DFT results

[LAK on r2SCAN geometries] amorphous Ga-Zn oxide (Ga:Zn = 5:1), O atom (bonded to 3 Ga; 2.81 Å from the defect) at interstitial H (charge -1; as a hydroxyl; nearest metals Ga at 2.3 Å, Ga at 2.6 Å, Ga at 2.7 Å, Zn at 3.0 Å and Ga at 3.2 Å) (remark: such values missed their lab check; a learned potential made the glass; metals trap two of the electrons; includes a lasting rearrangement of the glass): nuclear quadrupole coupling constant C_Q of ¹⁷O = 5.64 MHz
[r2SCAN meta-GGA] a-InGaZnO (In:Ga:Zn = 1:4:1), O atom (bonded to 3 Ga; 2.47 Å from the defect) at interstitial H (charge -1; as H on metal; nearest metals Ga at 1.7 Å, Zn at 1.9 Å, Ga at 2.5 Å, Ga at 2.6 Å and Ga at 3.2 Å) (remark: such values missed their lab check; a learned potential made the glass; usually not the lowest form at this charge): nuclear quadrupole coupling constant C_Q of ¹⁷O = -4.86 MHz, asymmetry parameter η of the electric field gradient tensor = 0.71
[HSE06 on r2SCAN geometries] amorphous In-Ga-Zn oxide (In:Ga:Zn = 3:2:1), O atom (bonded to 3 In and 1 Ga at 1.91 to 2.30 Å), defect-free, quenched sample 8 (remark: such values missed their lab check; a learned potential made the glass): nuclear quadrupole coupling constant C_Q of ¹⁷O = -1.63 MHz
[HSE06 on r2SCAN geometries] amorphous In-Zn oxide (In:Zn = 1:2), O atom (bonded to 2 In and 2 Zn at 1.93 to 2.23 Å) (the lower in coupling of 2 such), defect-free, quenched sample 7 (remark: such values missed their lab check; a learned potential made the glass): nuclear quadrupole coupling constant C_Q of ¹⁷O = -2.93 MHz